crystal & symmetry & functional & remark & enthalpy of mixing ΔH$_{mix}$ from the P63/mmc end members AgInO$_2$ and AgAlO$_2$ [meV per atom] \\
\hline
Ag6 Al1 In5 O12 & P$\bar{3}$1m & DFT (PBE) & doubtful: it includes the strain energy of another functional's geometry & 22.48 \\